First-principles data

(110) surface of tungsten, initially bare, with 4.7 chlorine atoms added per square nanometer, recoil ejection of W from the surface, surface-normal outward recoil, W with 10 W-W / 2 W-Cl bonds to the surface, 1.83 Å below the topmost atom, lateral cell 0.85 nm², 0 K by r²SCAN+rVV10 on r²SCAN geometries (remark: the same calculation in r2SCAN missed its lab check on differences between elements' cohesive energies; the free atom's calculated spin isn't the real one's) → energy required to fully detach neutral W without re-optimisation of any atomic positions 9.73 eV
clean NiSi(010) (Pnma setting, b the shortest axis), C atom (bonded to 3 H and N) of intact adsorbed MeNH2, surface coverage 0.89 nm⁻² by r²SCAN ΔSCF on r²SCAN+rVV10 geometries (remark: not checked against measurements; the thin slab distorts; the surface is metastable, as it has a lower form) → core-level C 1s binding-energy shift (relative to C bonded to 3 H and N in gaseous MeNH2, after adding the adsorbate-free surface's work function) -0.13 eV, initial-state part of the C 1s shift (relative to C bonded to 3 H and N in gaseous MeNH2, after adding the adsorbate-free surface's work function) 2.22 eV, final-state (screening) part of the C 1s shift (relative to C bonded to 3 H and N in gaseous MeNH2, after adding the adsorbate-free surface's work function) -2.35 eV
tungsten monocarbide (WC) (P6̄m2), free-standing wire, 1.49 nm across and running along [101̄0],, 84 atoms/cell, cell formula W₄₂C₄₂ by DFT-r2SCAN (remark: magnetic here, unlike the bulk, perhaps spuriously; functionals differ widely on its moments) → DOS at E_F 0.326 states/(eV atom)
gaseous CrO2(OH)(OtBu), name: (tert-butoxo)(hydroxo)dioxochromium by binary-encounter-Bethe (BEB) theory on Hartree-Fock orbitals with an ωB97M-V threshold (remark: not checked against measurements; its ionization threshold is unsure) → ⟨σ_ion v⟩ for Maxwellian electrons at kT_e = 2 eV 1.3e-16 m³/s, ⟨σ_ion v⟩ for Maxwellian electrons at kT_e = 3 eV 1.6e-15 m³/s, ⟨σ_ion v⟩ for Maxwellian electrons at kT_e = 5 eV 1.4e-14 m³/s, ⟨σ_ion v⟩ for Maxwellian electrons at kT_e = 10 eV 9.3e-14 m³/s
TiN(100) with each replaced N exchanged for 2 O, 11.2 per nm², starting from the bare surface, recoil ejection of Ti from the surface, PKA: Ti with 5 Ti–O bonds to the surface, depth from topmost atom: 0.44 Å, direction: outward normal, cell: 0.71 nm², temperature: 0 K by RPBE on r²SCAN geometries (remark: not checked against measurements; the free atom's calculated spin isn't the real one's) → energy required to fully detach neutral Ti without re-optimisation of any atomic positions 11.98 eV
α-cristobalite SiO2(101) with 4.9 F per nm², then modified (added HF: 3.7 per nm²), recoil ejection of OSiF2(OH) from the surface, kick along the outward normal to the group OSiF2(OH) as a whole, which has 1 O-Si bond to the surface and whose O lies 2.60 Å below the highest atom, 1.63 nm² cell at 0 K by DFT-r2SCAN → interatomic distance in the O–Si bond to the surface before momentum transfer 1.63 Å, mean O–Si bond distance within the group prior to the kick 1.62 Å, intra-group O-H bond length in the unkicked structure 0.99 Å, mean F–Si bond distance within the group prior to the kick 1.58 Å, pre-recoil total Bader charge of the fragment -0.81 e, Bader charge on the kicked O atom before the kick -1.61 e
bixbyite yttrium sesquioxide, Cu at the Y position (CuY), charge +2, spin 1, on the Y site with 6 O at a mean 2.28 Å, about C1 symmetry, nucleus: O with 1 Cu at 1.90 Å and 3 Y at 2.30 to 2.51 Å, 2.94 Å from the atom with the most spin by r²SCAN on HSE06 geometries (remark: a lower, rearranged state exists; in a test radical the isotropic part was over 25% off the all-electron value) → isotropic hyperfine interaction with the oxygen-17 nucleus -4.30 MHz, ¹⁷O anisotropic HFCC A_aniso (A∥ = A_iso + 2A_aniso) -4.43 MHz
ligand dissociation IrO(acac)* → acac* + IrO* on the (100) facet of Ir, acac: acetylacetonate by harmonic transition-state theory on r²SCAN+rVV10//rev-vdW-DF2 (remark: the same calculation in rev-vdW-DF2 missed its lab check on barriers; the barrier may be too low, as DFT didn't follow the whole path) → log10 of the forward rate constant in s⁻¹ at 200 °C 1.9, log10 of the forward rate constant in s⁻¹ at 300 °C 3.9, log10 of the forward rate constant in s⁻¹ at 400 °C 5.3, log10 of the reverse rate coefficient in s⁻¹ per surface site at 300 °C, for unit coverages of the reacting species -5.8
zinc-blende-type AlN alloyed with Ga and Y at cation fractions of 16.7% and 16.7%, respectively, relaxed lattice parameters and positions (zero stress), one Al₃₂Ga₈Y₈N₄₈ SQS, no configurational averaging by HSE06 on r²SCAN+rVV10 geometries (remark: this method missed its lab check) → theoretical band-gap energy (counting any defect levels) 4.0 eV
gallium zinc oxide (amorphous, 1 Ga per 5 Zn), Zn atom (neighbours O at 1.86, 2.07 and 2.14 Å; H at 1.61 Å; nearest metal Ga at 2.77 Å; 1.61 Å from the defect) at interstitial H (charge -1; as H on metal; nearest metals Zn at 1.6 Å, Zn at 1.8 Å, Zn at 3.1 Å, Zn at 3.2 Å and Ga at 3.3 Å) by LAK on r²SCAN geometries (remark: such values missed their lab check; a learned potential made the glass; usually not the lowest form at this charge; the sign means little, as η is near 1) → ⁶⁷Zn C_Q -28.6 MHz, asymmetry η_Q of the quadrupole coupling tensor 0.93
extra lanthanum atom in a borosilicate glass with four B to 15 Si atoms, q = +1 e, averaged over the simulation cells by r²SCAN+rVV10 on r²SCAN geometries (remark: not checked against measurements; the glass is a bond-switching model; a lower path may be missing; an electronic state is unsure) → migration barrier over 10 Å from the lowest-energy site 2.34 eV
indium gallium oxide (amorphous, 2 In per 1 Ga), O atom (bonded to 4 In at 2.07 to 2.42 Å), defect-free, melt-quenched sample 5 by r²SCAN with semicore states (remark: such values missed their lab check; a learned potential made the glass) → C_Q(¹⁷O) -3.44 MHz
reaction Ru(C6H6)(chd)* → Ru(chd)* + C6H6* on Ru(10-15), chd: 1,3-cyclohexadiene by harmonic transition-state theory on optB88-vdW//rev-vdW-DF2 (remark: the same calculation in rev-vdW-DF2 missed its lab check on barriers; an adsorbate's ring lies on the surface, and has nearly left its metal; no saddle, as the path falls straight to the products) → log10 of the forward rate constant in s⁻¹ at 200 °C 13.0, log10 of the forward rate constant in s⁻¹ at 300 °C 13.1, log10 of the forward rate constant in s⁻¹ at 400 °C 13.1
reaction Co(iPr-amd)2(g) + 2 SiHCl3(g) → CoSi(s) + 2 CH3CH(CH3)NC(CH3)NC(CH3)CH3(g) + SiCl4(g) + H2(g) + 2 HCl(g), iPr-amd: N,N'-diisopropylacetamidinate by optB88-vdW//rev-vdW-DF2 (remark: this method missed its lab check, putting depositions too far uphill) → reaction energy from total electronic energies 1.25 eV, reaction free energy at 200 °C with each gas at 1 bar -1.25 eV, reaction free energy at 300 °C with each gas at 1 bar -1.70 eV, reaction free energy at 400 °C with each gas at 1 bar -2.15 eV
the reaction MoCl4* + SiH3* → MoCl3* + SiH3Cl* on Si-terminated Mo5Si3(110) by rev-vdW-DF2 (remark: this method puts whole depositions too far uphill; a bond is so stretched that an adsorbate may be little more than its pieces) → reaction energy E_rxn, non-interacting separate adsorbates -0.49 eV
pristine (111) facet of Al, ordered monolayer of the phosphonic acid C8H19O3P (R-PO(OH)2 → RPO3H* + ½ H2, R = octyl), 1-molecule cell, 3.63 molecules/nm² by r²SCAN+rVV10 on rev-vdW-DF2 geometries (remark: not checked against measurements; a thicker slab binds a little more weakly) → average reaction energy per adsorbate (uncoated surface and gas as reference, negative = favourable) -3.10 eV
amorphous In-Zn oxide (In:Zn = 5:1), O atom (bonded to 3 In and 1 Zn; to 4 In without the defect; 3.76 Å from the defect) at interstitial H (charge -1; as a hydroxyl; nearest metals Zn at 2.4 Å, In at 2.6 Å, In at 2.6 Å, In at 2.7 Å and In at 2.9 Å) by HSE06 on r²SCAN geometries (remark: such values missed their lab check; a learned potential made the glass; metals trap two of the electrons, and in HSE06 such forms are almost never as stable as charge +1; includes a lasting rearrangement of the glass) → C_Q(¹⁷O) -3.82 MHz
SiH₃N(CH₃)₂* on Si-terminated tetragonal WSi₂(112) with W* preadsorbed at 18.5 nm⁻², 1.24 nm² of surface per periodic cell by rev-vdW-DF2 (remark: this method missed its lab check on clean surfaces; a pose with a barely broken bond is lower; an adsorbed state may be short-lived; it may split as it lands; the layer is metastable) → chemisorption or physisorption energy (negative if bound) -3.92 eV
magnesium monoxide (MgO), Ti at the Mg position next to F at the O position (TiMg–FO), global-minimum configuration found for each charge state by DFT-HSE06 (remark: the pair may not be bound; the supercell may bias an open shell's anisotropy; not checked against measurements) → lowest principal value of the elastic dipole tensor for q = +2, E_F = E_VBM (positive = expansive) 5.2 eV, intermediate principal component of the defect elastic dipole in charge state +2, Fermi energy at the valence-band maximum, positive for a defect that expands the host 6.7 eV, maximum eigenvalue of the elastic dipole tensor P_ij for q = +2 and E_F = E_VBM (positive = expansive) 7.1 eV
sinoite (disilicon dinitride oxide), F at the O position next to B at the Si position (FO–BSi), charge -1, spin 1/2, about C1 symmetry, nucleus: N with 3 Si at 1.70 to 1.80 Å, 1.8 Å from the atom with the most spin by DFT-HSE06 (remark: this charge is never the stable one) → isotropic ¹⁴N hfcc 6.17 MHz, axial part b of the ¹⁴N hyperfine interaction (A∥ = a_iso + 2b) 0.73 MHz, ¹⁴N nuclear quadrupole coupling constant -2.36 MHz, asymmetry of the EFG tensor 0.15, net spin within the atom's Voronoi cell 0.015 electrons, atomic s spin population ρ_s (PAW sphere) 0.002 electrons
Si₂H₆* → SiH₃SiH₂* + H* on CoSi₂(111), Si-terminated, 1.3 iPr-amd nm⁻² precoverage, 1.49 nm² cell, iPr-amd: N,N'-diisopropylacetamidinate by harmonic transition-state theory on r²SCAN+rVV10//rev-vdW-DF2 (remark: the same calculation in rev-vdW-DF2 missed its lab check on clean surfaces' barriers) → log10 of the forward rate constant in s⁻¹ at 200 °C 7.8, log10 of the forward rate constant in s⁻¹ at 300 °C 8.4, log10 of the forward rate constant in s⁻¹ at 400 °C 8.9, log10 of the reverse rate coefficient in s⁻¹ per surface site at 300 °C, for unit coverages of the reacting species -1.7, log₁₀ of the reaction probability per gas-surface collision at 300 °C, without blocking by the layer -4.3
moly disulfide (MoS₂), sulfur recoil atom, 2H polytype (3 Mo neighbours), 150-atom box at 0 K on the r2SCAN+rVV10 lattice, knock-on velocity parallel to [-1 0.04 0.96 0.42], 4° from head-on at a bonded neighbour, clearing the Mo atom 2.4 Å ahead by 0.2 Å by r²SCAN molecular dynamics (remark: not checked against measurements; from the kinematics of one head-on collision with a free atom) → kinematic threshold energy E_th of incident H ions for any lasting lattice damage 200 eV, kinematic threshold energy E_th of incident He ions for any lasting lattice damage 60.0 eV, kinematic threshold energy E_th of incident B ions for any lasting lattice damage 31.4 eV, kinematic threshold energy E_th of incident F ions for any lasting lattice damage 25.4 eV, kinematic threshold energy E_th of incident Ar ions for any lasting lattice damage 24.0 eV, kinematic threshold energy E_th of incident As ions for any lasting lattice damage 28.2 eV
boron nitride (BN) (F4̄3m), antisite B on the N sublattice (BN), net magnetization 0 μB (q = +2), 1 μB (q = +1) by DFT-r2SCAN (remark: the spin is unsure; one charge would lose its carrier to a band; such energies were too low in their lab check) → vertical emission energy for radiative capture of an electron by the defect in charge state +2 4.39 eV, vertical photoionization energy for hole emission from charge state +2 0.60 eV
hafnium(IV) silicate (HfSiO₄) (I4₁/amd), vanadium at the Hf position, charge -1, spin 1, about Cs symmetry, nucleus: O with 1 Si at 1.62 Å, 1 V at 2.01 Å and 1 Hf at 2.20 Å, 2.01 Å from the atom with the most spin by DFT-HSE06 → isotropic hyperfine interaction with the oxygen-17 nucleus 5.64 MHz, ¹⁷O anisotropic HFCC A_aniso (A∥ = A_iso + 2A_aniso) -0.85 MHz, ¹⁷O quadrupole coupling constant 3.14 MHz, asymmetry of the EFG tensor 0.86, net spin within the atom's Voronoi cell 0.026 electrons, atomic s spin population ρ_s (PAW sphere) -0.001 electrons
ferroelectric LiTaO3 (R3c), Bi on Ta's site by DD-RSH-CAM (remark: this charge state isn't settled) → d_min(Bi–O), q = -2 2.20 Å, off-centre displacement of the Bi atom at charge -2 0.06 Å
cassiterite (tin(IV) oxide), Hg at the Sn position (HgSn), charge -1, spin 1/2, about C2h symmetry, nucleus: Sn with 6 O at 2.05 to 2.07 Å, 6.73 Å from the atom with the most spin, mean of 2 alike by PBEsol on HSE06 geometries → net spin within the atom's Voronoi cell 0.002 electrons
amorphous ZrO2 on amorphous SiO2, Zr atom (bonded to 6 O at 1.95 to 2.46 Å and 1 H at 1.98 Å; bonded to the added H; 1.4 Å into the amorphous ZrO2 from the interface) at interstitial H (charge -1; 3.1 Å into the amorphous ZrO2 from the interface) in a stack by r²SCAN ΔSCF on HSE06 geometries (remark: atoms' shifts narrowly missed their lab check; one small model of the interface) → change in the same atom's Zr 3d binding energy on introducing the defect -0.58 eV
Y–O bond cleavage in YF₂(H₂O)-OY(OH)₂(H₂O) (a cluster model of Y₂O₃) by H₃PO₄ in aqueous solution, with 3 extra explicit water molecules and 1 M etchant, route where the new group first attaches to the metal by r²SCAN-D4/SMD//B3LYP-D4 (remark: this method missed its lab check; the change with temperature is unreliable; rough, as its top isn't a saddle; the metal has fewer neighbors than in many solids, so may react far more easily than its film; the metal may hold too few waters; ωB97M-V's barriers on metals are below measured ones; forms with a further bridge, which can be much lower, were left out) → base-10 logarithm of the per-bond Eyring rate in s⁻¹ at 80 °C and an etchant concentration of 1 mol L⁻¹ 7.6, base-10 logarithm of the per-bond Eyring rate in s⁻¹ at 160 °C and an etchant concentration of 1 mol L⁻¹ 8.3
the second intermediate in the aqueous cleavage of the Si-O bond of SiF3-OTi(OH)3 (a cluster model of a silicate of Ti) by HF2⁻, 3 further explicit waters, etchant at 1 mol/L, associative path; at this point: adduct by ωB97M-V/SMD//B3LYP-D4 → Wiberg bond index (WBI) for the Si-O bond to the departing group 0.52, central Si atomic charge (IAO) 1.98 e, intrinsic atomic orbital (IAO) charge of the departing oxygen -0.73 e
Hf₀.₅Zr₀.₅O₂:Ce (Pca2₁, Ce on 12.5% of cation sites), on a (001) polar-phase template at 0% epitaxial strain, in its own energetically favored orientation, one Hf₁₄Zr₁₄Ce₄O₆₄ quasirandom configuration by HSE06 on r²SCAN+rVV10 geometries (remark: not checked against measurements) → highest occupied state relative to that of the polar Pca2_1 film (anion alignment) 0.00 eV, anion-aligned conduction band edge, with the polar Pca21 film's conduction band edge as zero 0.00 eV
aqueous Ta-O scission with OH⁻ as the etching species (TaO(OH)₂-OTaO(OH)₂ cluster for Ta₂O₅), microsolvated by 2 additional H2O, c(etchant) = 1 mol/L, bond hydrolysis by LC-ωPBE-D3(BJ)/SMD//B3LYP-D4 (remark: this method missed its lab check; includes the metal's uptake of water; the metal may hold too few waters; forms with a further bridge, which can be much lower, were left out) → G(reactant complex) − G(separated reactants) at 25 °C -119.8 kJ mol⁻¹, Gibbs free energy change from the separated reactants to the product complex at 25 °C -71.9 kJ mol⁻¹
bond cleavage in Al(C₂H₅)₃* yielding Al(C₂H₅)₂* and C₂H₅* on the Al-terminated θ-CuAl₂(001) facet with a pre-existing I adlayer of 6.2 atoms per nm², 1.46 nm² of surface per periodic cell by r²SCAN+rVV10//rev-vdW-DF2 (remark: the same calculation in rev-vdW-DF2 missed its lab check on clean surfaces' barriers; it binds differently on the clean surface) → coverage-induced shift of the transition-state energy from its clean-surface value, both relative to the gas phase 1.68 eV